At the DFT (r2SCAN) level, a neutral lanthanum-on-sodium antisite defect (site 1 of 2) in LaNa2SbTe4 (space group P2/m) (32-atom cell, μi = μi(pure element)) shows an E_form of -0.41 eV.
According to DFT-PBEsol, a neutral Pt vacancy (next to 10 Ni and 2 Pt) in Pt3Ni5 (space group Cmmm) (32-atom cell, Pt-rich) has an E_form of 1.95 eV.
According to r²SCAN+rVV10, a neutral In vacancy (site 8 of 8) in a sheet of In4Se3S (32-atom cell, from the pure elements) (remark: doubtful: it includes the strain energy of another functional's geometry) has an E_form of 2.82 eV.
At the DFT (r2SCAN) level, a neutral zinc-site vacancy (site 3 of 7) in MgS5Se3Zn7 (space group P3m1) (48-atom cell, μi = μi(pure element)) shows an E_form of 4.50 eV.
At the DFT-PBEsol level, a neutral arsenic-site vacancy (site 2 of 2) in As3In4N (space group Amm2) (32-atom cell, μi = μi(pure element)) shows an E_form of 0.89 eV.
At the DFT (LDA) level, a neutral Zn vacancy (site 2 of 5) in La2Zn7Ga (space group P-4m2) (30-atom cell, from the pure elements) shows an E_form of 1.20 eV.
At the hybrid DFT (HSE06) level, a neutral tin-on-iron antisite defect in Fe2O9SnSr3 (space group P-3) (45-atom cell, μi = μi(pure element)) (remark: doubtful: it includes the strain energy of another functional's geometry) shows an E_form of -0.72 eV.
At the DFT (r2SCAN) level, a neutral aluminum-on-rhodium antisite defect in Al4LaPd2Rh (space group R-3m) (32-atom cell, μi = μi(pure element)) shows an E_form of 2.31 eV.
According to vdW-DF3-opt2, a neutral selenium-site vacancy (site 4 of 4) in Ge8S3Se4Te (space group Pm) (32-atom cell, μi = μi(pure element)) (remark: doubtful: it includes the strain energy of another functional's geometry) has an E_form of 2.21 eV.
According to N12, a neutral silicon-site vacancy (3-fold site) in CaCu4La2Si4 (space group Immm) (33-atom cell, μi = μi(pure element)) (remark: doubtful: it includes the strain energy of another functional's geometry) has an E_form of 2.30 eV.
At the hybrid DFT (HSE06) level, a neutral Rh vacancy in TiRh2Al (space group I4/mmm) (32-atom cell, from the pure elements) (remark: doubtful: it includes the strain energy of another functional's geometry) shows an E_form of 2.93 eV.
At the PET-OMat-S (machine-learned potential) level, a neutral yttrium-on-indium antisite defect in InSn2Y2 (space group P4/mbm) (30-atom cell, μi = μi(pure element)) shows an E_form of -1.45 eV.
At the DFT-PBEsol level, a neutral ruthenium-on-aluminum antisite defect (site 4 of 6) in Al6Cu2IrRu3 (space group P4mm) (48-atom cell, μi = μi(pure element)) shows an E_form of 2.11 eV.
At the PBEsol+SOC level, a neutral Au-on-Bi antisite in Mg6AuBi2 (space group P-62m) (27-atom cell, from the pure elements) shows an E_form of -0.35 eV.
At the DFT-PBEsol level, a neutral antimony-site vacancy (next to 4 Ga) in Al2As5Ga5Sb2 (space group Cm) (42-atom cell, μi = μi(pure element)) shows an E_form of 2.11 eV.
According to DFT (LDA), a neutral magnesium-site vacancy in CaCuMg (space group P31m) (27-atom cell, μi = μi(pure element)) (remark: doubtful: it includes the strain energy of another functional's geometry) has an E_form of 1.25 eV.